Computed values

Formula, Symmetry, Case, Method, Remark, Result
Fe4PtNi3, C2/m, biaxially strained by +0.5% in the (001) plane, SevenNet-0 (machine-learned potential), -, energy difference ΔE with respect to the unstrained lattice 0.323 meV/atom; mean in-plane stress (negative in compression) 0.869 GPa
ordered Sn0.25Si0.25Ge0.5, R3m, biaxially strained by +2% in the (10-10) plane, GFN1-xTB (tight binding), -, energy difference ΔE with respect to the unstrained lattice 7.150 meV/atom; mean in-plane stress (negative in compression) 2.166 GPa
4H-carborundum, P6_3mc, biaxially strained by -0.75% in the (0001) plane, CHGNet 0.3.0+D3(BJ) (machine-learned potential), -, energy difference ΔE with respect to the unstrained lattice 1.351 meV/atom; mean in-plane stress (negative in compression) -3.085 GPa
spinel dimagnesium silicate, -, "+3.6% shear, axes [001] and [110]", MACE-MPA-0 (machine-learned potential), -, energy difference ΔE with respect to the unstrained lattice 4.786 meV/atom; shear component of the stress tensor 4.365 GPa
delta-molybdenum mononitride, P6_3mc, +1.2% uniaxial strain parallel to [0001], PET-OMAD-S (machine-learned potential), -, energy difference ΔE with respect to the unstrained lattice 2.369 meV/atom; uniaxial stress (tension positive) 6.151 GPa
WMo, Cmmm, "-3.6% biaxial strain in the (001) plane, other dimensions held", EAM (force field), -, energy difference ΔE with respect to the unstrained lattice 93.89 meV/atom; mean in-plane stress (negative in compression) -28.53 GPa
Sn2PtS5Se, P3m1, "+1% uniaxial strain along [0001], other dimensions held", LDA, doubtful: it includes the strain energy of another functional's geometry, energy difference ΔE with respect to the unstrained lattice 1.602 meV/atom
bct elemental tin, I4/mmm, -2.4% uniaxial strain parallel to [100], MACE-MPA-0 (machine-learned potential), -, energy difference ΔE with respect to the unstrained lattice -1.283 meV/atom; uniaxial stress (tension positive) 0.529 GPa